DFT results

Task: estimate the DFT-HSE06 result for H interstitial near the GeO2–Ge(111) interface (interface 1, 2.9 Å deep in Ge, 1 bonded Ge neighbours when charged +1, 1 when charged -1) (remark: one site in one model; a metastable level; its depth differs with its charge; this method missed its lab check).
Answer: E(+1/-1) − E_V, with E_V of Ge 0.33 eV